| Formula | Symmetry | System | Theory | Remark | Result |
|---|---|---|---|---|---|
| 4H-silicon carbide | P63mc, No. 186 | Cl atom occupying a C lattice site, 4H polytype, charge 0, spin 1/2, on the hexagonal site of C, about Cs symmetry, nucleus: C with 4 Si at 1.88 to 1.89 Å, 4.38 Å from the atom with the most spin | DD-PBE0 on HSE06 geometries | - | isotropic HFCC for ¹³C 22.3 MHz; ¹³C anisotropic hyperfine parameter b (A∥ = a + 2b) 1.58 MHz; net unpaired spin inside the atomic Voronoi polyhedron 0.017 electrons |
| aluminum nitride | - | C atom occupying an Al lattice site, charge +2, spin 1/2, about Cs symmetry, nucleus: C with 3 N at 1.41 Å, part of the defect, 2.76 Å from the atom with the most spin | DD-PBE0 on HSE06 geometries | - | isotropic HFCC for ¹³C 2.36 MHz; ¹³C anisotropic hyperfine parameter b (A∥ = a + 2b) 0.51 MHz; net unpaired spin inside the atomic Voronoi polyhedron 0.004 electrons |
| β-silicon nitride | - | interstitial C atom, charge -1, spin 1/2, about Cs symmetry, nucleus: C with 1 N at 1.47 Å and 3 Si at 1.84 to 1.85 Å, part of the defect, 1.47 Å from the atom with the most spin | DD-PBE0 on HSE06 geometries | - | isotropic HFCC for ¹³C -19.7 MHz; ¹³C anisotropic hyperfine parameter b (A∥ = a + 2b) -2.60 MHz; net unpaired spin inside the atomic Voronoi polyhedron 0.028 electrons |
| carbon | Fd-3m, No. 227 | interstitial H atom, charge 0, spin 1/2, about D3d symmetry, nucleus: C with 4 C at 1.52 to 1.55 Å, 2.29 Å from the atom with the most spin, mean of 6 alike | DD-PBE0 on HSE06 geometries | - | isotropic HFCC for ¹³C 19.3 MHz; ¹³C anisotropic hyperfine parameter b (A∥ = a + 2b) 1.71 MHz; net unpaired spin inside the atomic Voronoi polyhedron 0.016 electrons |
| ordered Hf0.5Zr0.5O2 | Pc, No. 7 | C atom occupying an O lattice site, polar orthorhombic phase, Hf and Zr in alternate (001) planes, charge +1, spin 1/2, on the O site with 2 Hf and 2 Zr at a mean 2.19 Å, about C1 symmetry, nucleus: C with 1 O at 1.43 Å, 2 Zr at 2.23 to 2.26 Å and 2 Hf at 2.36 to 2.53 Å, part of the defect and with the most spin | DD-PBE0 on HSE06 geometries | this charge is never the stable one | isotropic HFCC for ¹³C 51.2 MHz; ¹³C anisotropic hyperfine parameter b (A∥ = a + 2b) 61.8 MHz; net unpaired spin inside the atomic Voronoi polyhedron 0.636 electrons |
| monoclinic zirconia | - | C-H pair (C_O–H_i), charge 0, spin 1/2, on the O site with 3 Zr at a mean 2.09 Å, about C1 symmetry, nucleus: C with 1 H at 1.10 Å and 3 Zr at 2.20 to 2.33 Å, part of the defect and with the most spin | DD-PBE0 on HSE06 geometries | this charge is never the stable one | isotropic HFCC for ¹³C 48.5 MHz; ¹³C anisotropic hyperfine parameter b (A∥ = a + 2b) 62.7 MHz; net unpaired spin inside the atomic Voronoi polyhedron 0.680 electrons |
| cubic boron nitride | - | C atom occupying a B lattice site, charge 0, spin 1/2, about C3v symmetry, nucleus: C with 3 N at 1.46 Å, part of the defect and with the most spin | DD-PBE0 on HSE06 geometries | this charge is never the stable one | isotropic HFCC for ¹³C 200 MHz; ¹³C anisotropic hyperfine parameter b (A∥ = a + 2b) 70.9 MHz; net unpaired spin inside the atomic Voronoi polyhedron 0.548 electrons |
| monoclinic hafnium oxide | - | C-F pair (C_O–F_O), charge +2, spin 1/2, on the O site with 3 Hf at a mean 2.08 Å and the O site with 3 Hf at a mean 2.08 Å, about C1 symmetry, nucleus: C with 1 O at 1.45 Å and 2 Hf at 2.18 to 2.20 Å, part of the defect and with the most spin | PBEsol on HSE06 geometries | - | isotropic HFCC for ¹³C 75.3 MHz; ¹³C anisotropic hyperfine parameter b (A∥ = a + 2b) 58.5 MHz; net unpaired spin inside the atomic Voronoi polyhedron 0.668 electrons |
| α-alumina | - | C atom occupying an Al lattice site, charge 0, spin 1/2, about C3 symmetry, nucleus: C with 3 O at 1.40 Å, part of the defect and with the most spin | r²SCAN on HSE06 geometries | in a test radical the isotropic part was over 25% off the all-electron value | isotropic HFCC for ¹³C 604 MHz; ¹³C anisotropic hyperfine parameter b (A∥ = a + 2b) 85.0 MHz |